First-principles data

Formula & Symmetry & System & Functional & Remark & Result \\
\hline
BaSnO$_{3}$ & Pm$\bar{3}$m, No. 221 & brittle cleavage parallel to the (110) crystallographic plane, cubic perovskite structure, a cut that shares one atomic plane's atoms between the two sides, with O outermost on both sides & r2SCAN meta-GGA & this cut was chosen for its relaxed work, and a flat one may break fewer bonds; on a k-mesh that may miss the band edges & calculated E$_{g}$ (rigid opening δ = 1.05 Å) 0.71 eV; calculated E$_{g}$ (rigid opening δ = 1.4 Å) 0.65 eV; calculated E$_{g}$ (rigid opening δ = 1.9 Å) 0.48 eV; calculated E$_{g}$ (rigid opening δ = 2.6 Å) 0.40 eV; calculated E$_{g}$ (rigid opening δ = 3.6 Å) 0.39 eV \\
AlAs & F-43m & in shear on (111) along [-1-12], other stresses relaxed & HSE06 on r2SCAN geometries & past the first instability in r2SCAN; on a coarse k-mesh that may miss the band edges & band gap at the r2SCAN maximum stress 0.00 eV \\